crystal; symmetry; case; theory; remark; result
tetragonal CuLiNaPS4; I-4; +1.6% biaxial strain in the (001) plane; r2SCAN+D3(BJ); without LO-TO splitting; top zone-centre optical mode 531 cm-1
B2Ga4As3Sb3; P3m1; -; PET-OMat-S+D3(BJ) (machine-learned potential); -; "G_Hill 27.18 GPa; E_VRH 71.41 GPa; elastic stiffness constant C11 89.09 GPa; elastic stiffness constant C12 40.62 GPa; elastic stiffness constant C13 47.62 GPa; elastic stiffness constant C33 140.4 GPa"
1T-Se2V; -; +2% uniaxial strain along [0001], other dimensions held; HSE12s; -; calculated energy band gap 0.00 eV
rhombohedral Ga3Hf2Zn; R-3m; -; vdW-DF2; -; electronic density of states near the Fermi level (within about 0.2 eV) 0.476 states/eV per atom